Computed values

We ran RPBE on FeB-type HfSi [Pnma] (remark: not checked against measurements) and found that its total Fermi surface area, summed over both spins is 9.60 Å⁻², its mean Fermi velocity vF is 5.26 ×10⁵ m/s and its density of states at the Fermi level is 0.207 states/(eV atom).
When gaseous Mo(NMe2)3⁻ (triplet, anion of: tris(dimethylamido)molybdenum) is calculated with PBE0-D3(BJ)//ωB97X-D3(BJ) (remark: the singlet is spin-contaminated, so the true gap is probably about twice this), the S–T gap E_singlet − E_triplet (without ZPVE) is 0.47 eV.
We ran RPBE//rev-vdW-DF2 on the reaction MoF5(g) + 13/4 SiH3Cl(g) → MoSi2(s) + 5/4 SiF4(g) + 13/4 H2(g) + 13/4 HCl(g) (remark: this method missed its lab check, putting depositions too far uphill) and found that its reaction energy (electronic) is -4.30 eV, its reaction Gibbs energy at 200 °C with all gaseous species at partial pressures of 1 bar is -5.85 eV, its reaction Gibbs energy at 300 °C with all gaseous species at partial pressures of 1 bar is -6.14 eV and its reaction Gibbs energy at 400 °C with all gaseous species at partial pressures of 1 bar is -6.45 eV.
When HCl/InP(110) (0.7 molecules nm⁻² adsorbed on the clean surface) (in-plane supercell area: 1.47 nm2) is calculated with r2SCAN+rVV10 (remark: this method missed its lab check on level shifts), the E_vac(modified) − E_vac(unmodified), each relative to the potential deep in the slab is 0.29 eV.
When beta-WB [Cmcm] (axes c < a < b) is calculated with PBEsol + Boltzmann transport with electron-phonon scattering (remark: the same calculation in r2SCAN missed its lab check on Hall coefficients for a constant mean free path), the 295 K ordinary Hall coeff. (low field, B along a, − for electrons, + for holes) is -0.808 ×10⁻¹⁰ m³/C, the weak-field ordinary Hall coefficient at 295 K with the magnetic field along the b axis is -0.816 ×10⁻¹⁰ m³/C, the ordinary Hall resistivity per unit field ρH/B at 295 K for weak B along c (negative for electron-like conduction) is -1.87 ×10⁻¹⁰ m³/C, the ordinary RH at 295 K (low-field limit, directional average, negative if electron-like) is -1.16 ×10⁻¹⁰ m³/C and the phonon-limited Hall mobility at 295 K from direction-averaged transport coefficients is 9.0 cm² V⁻¹ s⁻¹.
When a C atom (in C8H10ORu; bonded to 3 H and C) of reacted RuCpEt(CO)2 (split into C8H10ORu (on Ru) and CO (on Ru)) on bare Ru(0001) surface (at a coverage of 0.99/nm²) is calculated with r2SCAN on r2SCAN+rVV10 geometries (remark: other products may be lower), the C Bader charge (ground state) is 0.01 e, the Bader charge of C with the core hole (hole charge included) is -1.11 e and the adsorbate Bader electron gain in the core-hole state (overstates charge transfer) is 0.67.
We ran harmonic transition-state theory on RPBE//rev-vdW-DF2 on SiH2I2* dissociation to SiHI2* + H* on Si-terminated PtSi(011) (cell axes ordered b < a < c) (remark: the barrier may be too low, as DFT didn't follow the whole path; the reactant is unbound in this method, so this means little) and found that its log10(kf/s⁻¹) at 200 °C is 8.4, its log10(kf/s⁻¹) at 300 °C is 9.1 and its log10(kf/s⁻¹) at 400 °C is 9.6.
When Zn on Hf's site near the interface of amorphous HfO2 on amorphous InGaZn4O7 (1.0 Å into the amorphous HfO2 from interface 1, at a site bonded to 5 O) is calculated with TASK (remark: one site in one model; a metastable level in HSE06; the glass itself may hold the carrier; the same calculation in HSE06 missed its lab check), the trap energy ET − EV for the +2/+1 transition, with respect to the a-InGaZn4O7 valence band is 0.31 eV, the trap energy ET − EV for the +1/0 transition, with respect to the a-InGaZn4O7 valence band is 0.13 eV, the trap energy ET − EV for the 0/-1 transition, with respect to the a-InGaZn4O7 valence band is 0.66 eV and the trap energy ET − EV for the -1/-2 transition, with respect to the a-InGaZn4O7 valence band is 0.48 eV.
We ran B3LYP-D4/C-PCM with no outer waters on the aqueous [La(H2PO4)(H2O)8]²⁺ ion (tricapped trigonal prismatic, singlet, ligand bound by 1 phosphoryl O, protonated at phosphoryl O ×2; ligand, in any protonation state: phosphate) and found that its highest normal-mode frequency (harmonic) is 3842 cm-1.
We ran RPBE + harmonic transition-state theory on rescaled rev-vdW-DF2 geometries and vibrations on O in-diffusion at θ-CuAl2(001) (Al termination) (1.4 O atoms/nm², from the lowest-energy site within 2.15 Å below the surface to the lowest-energy site at a depth of 2.15–5 Å) (remark: not checked against measurements) and found that its log₁₀ k (T = 200 °C, k in s⁻¹) is 1.6, its log₁₀ k (T = 300 °C, k in s⁻¹) is 3.6 and its log₁₀ k (T = 400 °C, k in s⁻¹) is 5.1.
We ran DFT-r2SCAN on substitutional P on the Si site in zircon (ZrSiO4) (lowest-energy configuration for each charge state) (remark: not checked against measurements) and found that its lowest principal value of the force dipole tensor at defect charge q = -1, Fermi level at the top of the valence band (positive when it dilates the crystal) is 5.1 eV, its P2 (principal elastic dipole components ordered P1 ≤ P2 ≤ P3, positive = expansive), q = -1, EF = E_VBM is 5.7 eV and its maximum principal elastic dipole, charge -1, EF − E_VBM = 0 (positive for expansion) is 13.9 eV.
When a Zn atom (bonded to 4 O; 4.00 Å from the defect) at an O vacancy holding one H (charge +1; as H on metal; the missing O was bonded to 1 Ga and 3 Zn; nearest metals Zn at 1.5 Å, Zn at 2.1 Å, Zn at 2.1 Å, Ga at 2.4 Å and Zn at 3.4 Å) in amorphous Ga-Zn-O with Ga:Zn = 1:5 is calculated with DFT-r2SCAN (remark: not checked against measurements; a learned potential made the glass; without the cell's charged background, about 0.2 eV higher per unit of positive charge; with the core hole its sign may differ), the Zn 1s binding energy shift in the initial-state approximation, relative to the Zn mean in the pristine film is 0.08 eV and the Zn 1s binding energy shift without final-state effects, relative to the same atom in the absence of the defect is 0.12 eV.
We ran transition-state theory on r2SCAN+rVV10 on bis(ethylcyclopentadienyl)ruthenium adsorbed on a full inhibitor layer of butylphosphonic acid (bound by BuPO3H2 + OH* → PC4H10O3* + H2O; 0.7 per nm²) on SiOCH model surface of methylated a-SiO2 (2.8 Si-CH3/nm², 1.4 OH/nm²) (supercell area 1.45 nm², p_gas = 10 Pa) (remark: not checked against measurements; one patch of a glass that a learned potential made; the slab may have a lower form; with estimated vibrations) and found that its log10 θeq of the intact molecule at 250 °C, neglecting reactions is -6.5.
We ran LAK on r2SCAN geometries on an O atom (neighbours Ga at 1.86 Å (which has 3 O), Ga at 1.86 Å (4 O), In at 2.33 Å (5 O), Zn at 2.45 Å (5 O); 2.56 Å from the defect) at an O vacancy (charge +1; the missing O was bonded to 2 In and 1 Ga; nearest metals In at 1.7 Å, Ga at 1.9 Å, In at 2.3 Å, Ga at 3.7 Å and Ga at 3.7 Å) in InGaZnO4 (amorphous) (remark: not checked against measurements; a learned potential made the glass; this form is never the stable one in HSE06) and found that its A_iso(¹⁷O) is -56.5 MHz, its principal value of A(¹⁷O) with the smallest magnitude is -47.4 MHz, its oxygen-17 principal hyperfine parameter A of intermediate magnitude is -47.6 MHz and its principal value of A(¹⁷O) with the largest magnitude is -74.6 MHz.
We ran HSE06 on r2SCAN geometries on C on N's site at the I2 stacking fault on (0001) in indium nitride (InN) [P6_3mc] (in the q = -1 charge state) (remark: not checked against measurements) and found that its dopant segregation energy at the site closest to the fault plane, taken from the side of the polar fault with the lower dopant energy, negative values meaning segregation is favored is 0.060 eV and its minimum segregation energy over sites near the planar fault, for the side of the polar fault on which the defect has the lower energy, negative if bound to the fault is -0.022 eV.
When the band of the Ge-H stretch of GeH2 bonded to two Si (4 modes per cell) at the reacting site before the step H* + H* → H2(g) (with one atom from each of two neighbouring top atoms that aren't dimerised (GeH-H and GeH-H); each site atom also has an outer H) on hydrogen-covered 2×1 silicon (001) surface (slab model with a cell area of 2.4 nm²) is calculated with rev-vdW-DF2 (remark: not checked against measurements), the IR intensity per cell with the field normal to the surface is 36 km/mol.
When substitutional Sb on the Si site in β-silicon nitride (in the q = +1 charge state) is calculated with DFT-PBEsol (remark: its small supercell probably lowers the symmetry), the Sb-N bond length (3 nearest N atoms) is 1.94 Å, the Sb–N bond-stretching force constant (3 nearest N neighbours) is 20.6 eV/Å², the interatomic distance r(Sb–N) to the 4th closest N atom is 1.96 Å and the bond-stretching force constant k between Sb and its 4th closest N atom is 18.8 eV/Å².
When an intermediate of the gas-phase ligand exchange BF3 + AlCl3 → BClF2 + AlCl2F (singlet, with both the old and the new bonds) is calculated with ωB97X-D3(BJ), the Al-F bond distance (bond that forms during the reaction) is 1.85 Å and the bond order (Mayer) of the Al–F bond formed on going from reactants to products is 0.56.
When a surface O atom (bonded to 2 Al; 4.9 Å below the adsorbate-free surface's top heavy atom) beside reacted Hf(NEtMe)4 (turned into C12H33HfN4 (with H from the slab, on O)) on OH-terminated amorphous Al2O3 (7.2 OH nm⁻²) (at a coverage of 0.45/nm²) is calculated with r2SCAN+rVV10 (remark: one small patch, and a learned potential made the glass; the surface is metastable, as it has a lower form; other products may be lower), the minimum bond distance r_min(O–Al) is 1.70 Å and the maximum O–Al bond length is 1.72 Å.
When substitutional B on the Te site in monoclinic arsenic tritelluride (Wyckoff letter i, multiplicity 4, bonded to 3 As, mean bond length 2.80 Å) is calculated with r2SCAN+rVV10 (remark: this charge state isn't settled), the d_min(B–As), q = +3 is 2.03 Å, the off-center distance of the B dopant, charge state +3 is 2.63 Å, the d_min(B–As), q = +1 is 2.03 Å and the off-center distance of the B dopant, charge state +1 is 2.49 Å.
When EtSH adsorbed on a free monolayer of MoS2 (undissociated, 0.72 molecules/nm²) is calculated with r2SCAN+rVV10, the shortest nonbonded H···S distance between adsorbate H and surface S is 2.91 Å.
We ran scalar-relativistic LDA on an isolated neutral W–Au atom pair (lowest state found, E(AB) − E(A) − E(B)) (remark: not checked against measurements) and found that its E_int at R = 0.45 Å is 7675.6 eV, its E_int at R = 0.5 Å is 5376.1 eV, its E_int at R = 0.6 Å is 2731.5 eV, its E_int at R = 0.7 Å is 1501.1 eV, its E_int at R = 0.8 Å is 860.6 eV and its E_int at R = 0.9 Å is 508.4 eV.
We ran r2SCAN on r2SCAN+rVV10 geometries on a C atom (bonded to O, and to Al of the surface) of intact adsorbed CO on clean AlN(10-10) surface (at a coverage of 1.08/nm²) (remark: less sure, as electrons probably drifted into a level that the hole pulls down) and found that its Bader charge of C with the core hole (hole charge included) is 0.47 e and its adsorbate Bader electron gain in the core-hole state (overstates charge transfer) is 0.75.
We ran harmonic transition-state theory on optB88-vdW//rev-vdW-DF2 on the decomposition of surface-bound CHNH to surface-bound CH and NH on aluminum-terminated Al3Ti(110) (remark: the same calculation in rev-vdW-DF2 missed its lab check on barriers) and found that its log10(kf/s⁻¹) at 200 °C is 8.3, its log10(kf/s⁻¹) at 300 °C is 9.1, its log10(kf/s⁻¹) at 400 °C is 9.8 and its 300 °C reverse rate constant per site at unit coverages, log10(k/s⁻¹) is -2.0.